DFT results

According to DFT (PBEsol), AlB2-type vanadium diboride (P6/mmm, hexagonal) has a net spin moment of 0.00 μ_B/atom.

At the DFT (r2SCAN) level, LiAg₅Cd₄(10-1) (P-1, triclinic) shows a γ_surf of 0.82 J/m².

According to the study of a defect (r2SCAN, against HSE06's band edges), interstitial Pd in ordered Ge₀.₁₂₅Si₀.₈₇₅ (P-43m, cubic) has a defect formation energy E_f (EF at midgap, most favorable chemical potentials) of 1.85 eV and an energy to form the interstitial from its elemental reservoir at a mid-gap Fermi level of 0.82 eV.

According to RPBE, Mn₃Fe₂Ge₃(0001) (P6₃/mcm, hexagonal) (slab: large) has an energy of oxygen adsorption with the revised Perdew–Burke–Ernzerhof (RPBE) functional of -0.456 eV.

At the r2SCAN+rVV10 level, a neutral vacancy on the As sublattice in FeAsS (iron arsenic sulfide) (P2₁/c, monoclinic) shows a ΔM_tot per vacancy of 1 μ_B.

At the DFT (r2SCAN) level, Sb₃AsSe₆(10-11) (R3, rhombohedral) shows a γ_surf of 0.25 J/m².

According to DFT (r2SCAN), the (110) surface of CaNbO4 (P-1) has a γ_surf of 0.63 J/m².

At the DFT (r2SCAN) level, Ge2AsTe6 (C2/c) shows a theoretical density of 6.18 g/cc, an energy above the lowest-energy combination of other phases of 119 meV/atom, a cohesive energy (E_coh) of 2.61 eV per atom and a DOS(EF) of 0.47 per eV per atom.

At the DFT (r2SCAN) level, Bi₂Si₂O₇ (P2₁/c, monoclinic) shows an atomic volume of 13.9 Å3/atom.

According to r2SCAN+rVV10, CrSeI (Pmmn, orthorhombic) has an atomic volume of 27.4 Å3/atom.

At the r2SCAN+U level, diopside (calcium magnesium metasilicate) shows a net spin moment of 0.00 μ_B/atom.

At the DFT (r2SCAN) level, La3Pd2Cu3 (Cmcm) shows a bulk modulus of 64 GPa.